LaAg$_{2}$Ga$_{2}$ (space group I4/mmm) by DFT-PBEsol → incompressibility 88 GPa
ZrAuAl (space group P6$_{3}$mc) by PET-OMat-S (machine-learned potential) → incompressibility 117 GPa